First-principles data

Within LDA, the (11-20) surface of TaP (space group P-6m2) (9.9 Å film) is found to have an E_vac − EF of 4.40 eV.

Within PBEsol, the (100) facet of Ti₂Ni₂In (space group P4₂/mnm) (13.7 Å thick film) is found to have an E_vac − EF of 3.87 eV.

Within PBE, the (001) facet of HfPdSi (space group Pnma) (3.8 Å thick film) is found to have an E_vac − EF of 3.57 eV.

Within PBE, the (001) surface of B20 CoGe (space group P213) (4.6 Å film) is found to have an E_vac − EF of 4.52 eV.

The (0001) surface of HfZr3 (space group P63/mmc) (7.6 Å film) was studied in PBE, where its E_vac − EF equals 3.68 eV.

The (110) surface of TiTaSi4 (space group F222) (4.1 Å film) was studied in r2SCAN+rVV10, where its E_vac − EF equals 3.87 eV.

Within PBE, the (001) surface of rutile VO2 (space group P42/mnm) (4.3 Å film) is found to have an E_vac − EF of 4.93 eV. In experiments on VO2 (P21/c), the work function is 4.81 eV.

Within PBE, the (100) facet of Re₃Ir (space group I4/mmm) (7.7 Å thick film) is found to have an E_vac − EF of 4.98 eV.

The (110) facet of cubic ZrN (6.4 Å thick film) was studied in LDA, where its E_vac − EF equals 3.35 eV. Measurements on ZrN (Fm-3m) find a work function of 3.9 eV.

The (112̄0) facet of AgCoO₂ (space group R3̄m) (8.5 Å thick film) was studied in LDA, where its E_vac − EF equals 4.85 eV.

The (101̄0) facet of hexagonal close-packed Ru (11.7 Å thick film) was studied in PBEsol, where its E_vac − EF equals 4.93 eV. In experiments on it, the work function is 4.6 eV (single crystal, (10-10) face, recommended from several methods).

A nanosheet of PtTe (space group R3̄m) (3L) was studied in r²SCAN, where its E_vac − EF equals 4.70 eV.